HISS gives H interstitial near the amorphous Al₂O₃/amorphous In₃GaZn₂O₈ interface (site in a-In₃GaZn₂O₈ at 0.5 Å from interface no. 1, bound to 1 O in the +1 state and to 1 Ga plus 1 Zn in the -1 state) (remark: one site in one model; a metastable level in HSE06; the same calculation in HSE06 missed its lab check) a thermodynamic transition level ε(0/-1) relative to the valence band maximum of amorphous In₃GaZn₂O₈ of 2.56 eV. hybrid DFT (HSE06) gives H interstitial near the amorphous HfO₂/amorphous In₃GaZn₂O₈ interface (site in a-HfO₂ at 2.9 Å from interface no. 2, bound to 1 O in the +1 state and to 2 Hf plus 1 Zn in the -1 state) (remark: one site in one model; one charge is only metastable; its depth differs with its charge; this method missed its lab check) a thermodynamic transition level ε(+1/-1) relative to the valence band maximum of amorphous In₃GaZn₂O₈ of 3.49 eV, a trap depth below the conduction band of amorphous In₃GaZn₂O₈, +1/-1 transition of -1.23 eV, a thermodynamic transition level ε(+1/-1) relative to the valence band maximum of amorphous HfO₂ of 3.43 eV and a trap depth below the conduction band of amorphous HfO₂, +1/-1 transition of 2.13 eV.